[r²SCAN+D3(BJ)] SiCl3At (Pmn2_1) (remark: doubtful): orientationally averaged effective hole mass (harmonic average) = 2.637 m_0
[DFT (PBEsol)] NbGaO4 (C2/m), +4.5% biaxial strain parallel to (001): orientationally averaged effective hole mass (harmonic average) = 2.913 m_0, strain energy per atom = 44.39 meV per atom, mean in-plane stress σ∥ (positive = tensile) = 11.33 GPa
[r²SCAN+D3(BJ)] Hf3S5Se (Cm), sheared by +1.5% between the [010] and [100] axes: orientationally averaged effective hole mass (harmonic average) = 0.414 m_0, strain energy per atom = 0.378 meV per atom, shearing stress (τ) = 0.353 GPa
[r²SCAN+D3(BJ)] Lu2CCl2 (R-3m), -2% uniaxial strain along [1-100] (remark: doubtful): orientationally averaged effective hole mass (harmonic average) = 1.005 m_0
[rVV10] C13H10N4O5 (C2), at p = 0.5 GPa (remark: doubtful): orientationally averaged effective hole mass (harmonic average) = 3.052 m_0
[DFT (LDA)] β-PbO, at p = 2 GPa: orientationally averaged effective hole mass (harmonic average) = 1.985 m_0
[DFT (r2SCAN)] Na2ScH5 (P4/mmm): orientationally averaged effective hole mass (harmonic average) = 0.905 m_0
[DFT (PBEsol)] SrTiV2O8 (P-3m1), +1.2% biaxial strain in the (11-20) plane (remark: doubtful): orientationally averaged effective hole mass (harmonic average) = 2.072 m_0